First-principles data

formula, case, functional, remark, shortest Al–O bond [Å], maximum Al–O bond length [Å]
am-Al2O3 with a surface OH concentration of 7.2 per nm², "surface Al atom (bonded to 6 O; 2.0 Å below the adsorbate-free surface's top heavy atom) beside reacted HCl (split into Cl (on Al) and H (on O)), 0.90 nm⁻² coverage", r²SCAN+rVV10, "one small patch, and a learned potential made the glass; the surface is metastable, as it has a lower form; other products may be lower", 1.84, 2.03